Computed values

Formula  Symmetry  System  Functional  Remark  Electron effective mass [m_e]
Rb4Ca3CdCl12  Im-3m  +1.5% uniaxial strain along [001], other dimensions held  GGA-PBEsol  -  0.46
Al4Se3S  P3m1  -3% biaxial strain in the (0001) plane  PBE+D3(BJ)  doubtful  0.94
Ca2ScNbO6  P4/mmm  -  GGA-PBE  doubtful  0.43
Sc5InN6  P2/m  -  RPBE  -  0.30
TlPbI3  Cmcm  +1.5% shear strain between [001] and [100]  DFT-LDA  -  0.35
TaNO  C2/m  +1.6% uniaxial strain along [001]  GGA-PBE  doubtful  1.12
Ga2Al3Sb5  Cm  -1.5% biaxial strain in the (001) plane  GGA-PBE  -  0.05
Ba4GeSeTe4  R3m  -  rSCAN  -  0.36
PbSnS2  -  two-dimensional structure, +0.75% biaxial strain in its plane  GLLB-SC  -  0.23
thortveitite-type In2Ge2O7  -  +2% uniaxial strain along [010]  TPSS  -  0.24
LaScO3  P3m1  at 1.5 GPa  GGA-PBEsol  -  1.02
HgZn3S4  P3m1  -  GGA-PBEsol  -  0.11
LaLuY2O6  Pm  -  GGA-PBEsol  -  1.11
AuSO3  P2_1/m  -  LDA+U  doubtful: the gap is so narrow that the bands may be inverted  0.51
KAgCl2  P-3m1  -  GGA-PBEsol  -  0.37
SnSiO4  P321  -  revTPSS  -  0.51